Calculated properties

α-AlF3(01-12) with one added AlF3 unit, ligand transfer F* + Zn(acac)2 → acac* + ZnF(acac), which hands acac to the added Al atom (originally bonded to 5 F), 1.92 nm² cell by RPBE//r²SCAN+rVV10 (remark: not checked against measurements) -> energy of the lowest-energy bound state located relative to the separated reactants -0.27 eV
five-coordinate site of GaF3(01-12), ligand transfer F* + AlCl3 → Cl* + AlFCl2, which hands Cl to a top Ga atom (originally bonded to 5 F), 2.01 nm² cell by HSE06-D3(BJ)//r²SCAN+rVV10 (remark: not checked against measurements) -> energy of the lowest-energy bound state located relative to the separated reactants -2.98 eV